formula  space group  system  functional  result
Li8SnGeO8  Amm2  +1.5% shear strain between [010] and [001]  mBJ  directionally averaged hole effective mass (harmonic mean) 1.957 m_0
ordered Ba0.5Sr0.5O2  C2/m  at 12 GPa  LDA  atomic volume 13.2 Å^3/atom